At the r2SCAN+rVV10 level, Ni₂Se [Cmcm, #63] (remark: the magnetic order is undecided) shows a magnetic moment per atom of 0.0 Bohr magnetons per atom.
At the r²SCAN level, Cs₂(NO₂)(NO₃) [Ima2, #46] shows a formation energy of -1.0 eV/atom.
According to r²SCAN, Hf₂V₃Co (213̄1) [R3̄m, #166] (no spin) has a surface energy per unit area of 2.8 J m-2.
According to r2SCAN+U, hexagonal elpasolite Cs₂NaCrF₆ has a bulk modulus K of 40 GPa.
At the r2SCAN+rVV10 level, NaUF₆ [Fm3̄m, #225] shows a G-modulus of 11 GPa and an elastic modulus (E) of 29 GPa.
At the r²SCAN level, the (0001) surface of NaNi2Al [P63/mmc] (no spin) shows a surface energy per unit area of 0.6 J m-2.
According to r2SCAN+rVV10, BaNd₂Sc₂O₇ [P4₂/mnm, #136] has a mass per unit volume of 6.14 g/cm3 and an E_hull (compound itself excluded from the hull) of -33 meV/atom.
At the r²SCAN level, Sc₆Co₂Al [Immm, #71] (no spin) shows a formation energy of -0.2 eV/atom.